Computed values

Within PBE, K$_{3}$CrF$_{7}$ (P4/mbm, tetragonal) (FM state) is found to have a volume of 16.5 Å³ per atom.

Within r²SCAN, Ge$_{3}$Si$_{3}$N$_{8}$ (Imm2, orthorhombic) ((100) biaxial strain, ε = +0.75%) is found to have a volume of 9.2 Å³ per atom.